Compound & Symmetry & Theory & K0 [GPa] \\
\hline
NbRbSe₂ & P6₃/mmc & r2SCAN+rVV10 & 65 \\